At the r2SCAN+rVV10 level, trigonal Mn₂PN₃ in P3₁ shows a total magnetic moment per atom of 0.0 Bohr magnetons per atom.